r2SCAN0 gives As2 Cu1 Ga3 Se2 (space group P-4m2, tetragonal) a calculated E_g^dir of 1.947 eV.
TM gives Li2CdSiTe4 (space group I-42m) (-1.5% uniaxial strain along [001]) a calculated E_g^dir of 1.502 eV.
HSE06 hybrid DFT gives Sn2Hg2S3Te (space group R3m) a calculated E_g^dir of 0.905 eV.
HSE06@PBE gives CSi7 (space group I-42m) a calculated E_g^dir of 0.968 eV.
HSE06 hybrid DFT gives Ir1 Rb1 S2 (space group P-3m1, trigonal) a calculated E_g^dir of 2.538 eV, a G_VRH of 43.55 GPa, a Young's modulus (Voigt–Reuss–Hill average) of 110.2 GPa, an elastic stiffness c11 of 168.1 GPa, an elastic stiffness c12 of 54.57 GPa and an elastic stiffness c13 of 37.23 GPa.
HSE06 hybrid DFT predicts that Hf6 N6 S2 Te1 (space group P-31m, trigonal) has a calculated E_g^dir of 1.431 eV, a G_VRH of 85.80 GPa, a Young's modulus (Voigt–Reuss–Hill average) of 219.8 GPa, an elastic stiffness c11 of 289.9 GPa, an elastic stiffness c12 of 139.9 GPa and an elastic stiffness c13 of 93.71 GPa.
r2SCAN meta-GGA predicts that Ag1 Pt2 S4 (space group P2/m, monoclinic) has a calculated E_g^dir of 0.926 eV.
GW (G₀W₀@r2SCAN) gives ordered AlSe0.5S0.5 (space group P2/m, monoclinic) a calculated E_g^dir of 2.976 eV.